Crystal  Symmetry  System  Theory  Film's refractive index n at 319 nm  Film's extinction coefficient k at 319 nm
monoclinic Cu2VO7As  Cc, no. 9  gap: HSE06, wavelength: 319, period: 87, width: 26, height: 131  r2SCAN+U with the gap of HSE06, with independent particles  2.34  0.13